Computed values

formula	case	method	remark	distance of the incident particle from the nearest target atom 39.3 fs into the simulation [angstrom]	distance of the incident particle from the nearest target atom 53 fs into the simulation [angstrom]	distance of the incident particle from the nearest target atom 128.1 fs into the simulation [angstrom]	distance of the incident particle from the nearest target atom 209.5 fs into the simulation [angstrom]	distance of the incident particle from the nearest target atom 247.2 fs into the simulation [angstrom]	distance of the incident particle from the nearest target atom 313.6 fs into the simulation [angstrom]
OH + H on Si(100)-(2×1), one each per dimer, OH same-side along the row	one impact of a neutral 25 eV Ar atom, incident along the normal, aimed at a point 0.1 Å from the highest Si atom, on a line that passes 0.97 Å from H 2.0 Å above the top and 0.73 Å from O 1.5 Å above the top, slab at 0 K, depths below the host's highest atom, negative above it	r²SCAN molecular dynamics	one trajectory, not a mean	2.21	2.19	3.14	2.96	2.59	3.47